Simulation summary

Q: What does v2-sregTM give for the (100) surface of Hf4GeSi (I422) (9.8 Å film)?
A: The density of states within about 0.2 eV of the Fermi energy is 0.696 states/eV per atom.

Task: estimate the N12 result for the (001) surface of Ir2Si (Pnma) (11.5 Å film).
Answer: specific surface energy 2.40 J/m^2

Q: What does DFT (PBEsol) give for MoPAs (C2/m)?
A: The ΔH_f is -0.47 eV/atom.

Q: What does PET-OMat-S (machine-learned potential) give for the (10-10) surface of FeCo5 (P-3m1) (6.8 Å film) (remark: doubtful: the cells may differ in a second way, such as a distortion that only some of them made, so their differences needn't come from the stated change)?
A: The specific surface energy is 2.26 J/m^2.